DFT results

Sn$_{3}$Fe$_{2}$V in Cmmm, #65 was studied in r2SCAN, where its volumetric mass density equals 7.479 g/cc, its average nearest-neighbor distance ⟨d$_{NN}$⟩ equals 2.683 Å, its unit-cell parameter a equals 5.308 Å, its b lattice parameter equals 9.664 Å, its c lattice constant equals 4.490 Å and its V-site bond length averaged over the 10 nearest neighbours equals 2.729 Å.

NiAg4 in Immm (on the lattice of AuAg4) was studied in optB86b-vdW, where its mean density of states in a window of roughly ±0.2 eV centred on E$_{F}$ equals 0.633 states/eV per atom.

GaCuOS in P2$_{1}$/c, #14 was studied in r2SCAN, where its unit-cell parameter a equals 8.703 Å, its b lattice parameter equals 5.239 Å, its c lattice constant equals 5.901 Å, its volumetric mass density equals 4.486 g/cc, its average nearest-neighbor distance ⟨d$_{NN}$⟩ equals 2.044 Å and its angle β between the conventional lattice vectors a and c equals 93.61 degrees.

bcc Cr (-0.5% (001) biaxial strain) was studied in r2SCAN (remark: doubtful: two programs disagree under PBEsol), where its imaginary part of the refractive index at 589 nm equals 4.070 and its imaginary part of the refractive index at 193 nm equals 2.510.